{"compound": "interstitial N solute at the asymmetric 52.2° Σ75 (3 -4 0)/(2 -11 10) boundary in fcc Cu", "system": "site ranked 3 of 90 from the most stable by a learned potential, 1.04 solute atoms per nm²", "method": "RPBE", "remark": "not checked against measurements; may depend on the cell's size", "segregation energy relative to the most stable bulk Cu site (negative = bound) [eV]": -0.49}